Formula & Space group & Method & Energy separation to the next valence band of the same spin [eV] \\
\hline
Rb₂KNpS₄ & P2/m, no. 10 & r²SCAN+rVV10 & 0.29 \\